Calculated properties

Task: estimate the r2SCAN ΔSCF on r2SCAN+rVV10 geometries result for a surface Rh atom (bonded to 9 Rh, and to O of the adsorbate; 0.1 Å above the adsorbate-free surface's top heavy atom) beside intact adsorbed EtCOOH on pristine rhodium (111) substrate (1.01 nm⁻² coverage) (remark: its lab check passed, but had no case like this).
Answer: core-level Rh 3d5/2 binding energy (from the Fermi level, calibrated to one measured line) 307.11 eV, core-level Rh 3d5/2 binding-energy shift (relative to the substrate's own line) -0.11 eV, initial-state part of the Rh 3d5/2 shift (relative to the substrate's own line) -0.19 eV and final-state (screening) part of the Rh 3d5/2 shift (relative to the substrate's own line) 0.08 eV